LAK on r2SCAN geometries run on a-InZnO (In:Zn = 1:5), H atom (neighbours Zn at 1.68 Å (which has 3 O), In at 2.34 Å (4 O), In at 2.38 Å (5 O); nearest O at 2.61 and 2.89 Å) at an O vacancy holding two H (charge +2; as one H on metal and a hydroxyl; the missing O was bonded to 2 In and 2 Zn; nearest metals Zn at 1.8 Å, In at 2.4 Å, In at 2.4 Å, Zn at 2.8 Å and Zn at 3.6 Å) (remark: such values missed their lab check, which had only other elements; a learned potential made the glass) finished: ²H NMR quadrupolar coupling parameter C_Q = 0.048 MHz, EFG asymmetry parameter η = 0.33
rev-vdW-DF2 run on bare W(110) surface, ordered monolayer of the phosphonic acid C18H39O3P (R-PO(OH)2 → RPO3H* + ½ H2, R = octadecyl), 4.04 molecules per square nanometre, with 2 in the computational cell (remark: not checked against measurements) finished: monolayer formation energy per molecule from the uncoated substrate and the vapor (negative values favorable) = -4.18 eV, grafting energy per unit area from the vapour onto the ungrafted surface (negative = favourable) = -16.9 eV/nm², Φ_bare = 5.07 eV
r2SCAN with a full core hole run on a-GaZnO (Ga:Zn = 1:2), O atom (of a hydroxyl; neighbours Zn at 2.03 Å (which has 4 O), Zn at 2.12 Å (4 O), Zn at 2.13 Å (4 O); H at 0.972 Å; 0.97 Å from the defect) at interstitial H (charge +1; as a hydroxyl; nearest metals Zn at 2.5 Å, Zn at 2.5 Å, Zn at 2.5 Å, Zn at 2.9 Å and Ga at 2.9 Å) (remark: such values missed their lab check; a learned potential made the glass) finished: O K-edge XANES onset shift (same atom, with defect minus without) = 1.88 eV, O K-edge absorption centroid shift relative to the same atom without the defect = 0.81 eV
HSE06 on r2SCAN geometries run on a-GaZnO (Ga:Zn = 1:5), O atom (bonded to 4 Zn at 1.94 to 2.03 Å), quenched structure 3, no defects (remark: such values missed their lab check; a learned potential made the glass) finished: nuclear quadrupole coupling constant C_Q of ¹⁷O = 2.09 MHz
HISS run on cubic Y2O3 (Ia-3), vanadium (V, which isn't a vacancy) on Y's site, on the Y site with 6 O neighbours at a mean 2.28 Å, net spin 2 μB at charge 0 and 3 μB at charge -1 (remark: the host also self-traps holes; such values missed their lab check) finished: PL FWHM (0 K, hole capture, initial charge -1) = 0.66 eV
rev-vdW-DF2 run on dissociation of adsorbed SiH3Cl into adsorbed SiH3 and Cl on the I-covered, Si-terminated NbSi2(10-12) surface (5.2 I nm⁻²), surface cell area 1.53 nm² (remark: not checked against measurements; the layer rearranges into a higher form than its reference, and a lower one may exist; an adsorbed state may be short-lived) finished: ΔEr (each adsorbed species calculated separately) = -0.73 eV
RPBE//rev-vdW-DF2 run on the reaction CH3OH* → CH3O* + H* on Ru(0001) precovered with 9.8 CO per nm², 1.02 nm² cell (remark: the barrier may be too high, as the path starts above the reactants' lowest state; any barrier to entering the layer is left out) finished: transition-state energy referenced to the vapor-phase reactant = 1.20 eV
DLPNO-CCSD(T)/CBS//B3LYP-D4 plus ωB97M-V/SMD solvation run on H3O⁺-mediated Si–O bond hydrolysis in Si(CH3)F2–OSiH3 (low-k SiCOH cluster model) in aqueous solution, 3 additional explicit water molecules, 1 M etchant, associative mechanism, second alternative to the lowest pathway found (remark: this method missed its lab check; probably too high, as the hydronium must stay beside the bond) finished: activation free energy at 25 °C (largest rise from the reactants or any earlier minimum) = 110.6 kJ/mol